Simulation summary

Formula  Symmetry  Method  Theoretical minimum direct band gap [eV]  Voigt–Reuss–Hill shear modulus [GPa]  Young's modulus (Voigt–Reuss–Hill average) [GPa]  c11 [GPa]  c12 [GPa]  c13 [GPa]
scandium molybdenum oxide (Sc6MoO12)  R-3  PBEsol0  4.878  83.86  219.2  285.5  148.9  123.6